Compound & Case & Functional & Ground-state q_Bader(Ge) [e] & Change in Ge Bader charge relative to the perfect crystal [e] \\
\hline
Ge (germanium) & copper at an interstitial site, at the measured lattice, charge +1, atom: Ge with 4 Ge at 2.45 to 2.49 Å and 1 Cu at 2.53 Å, 2.5 Å from the defect & r2SCAN meta-GGA & -0.07 & -0.07 \\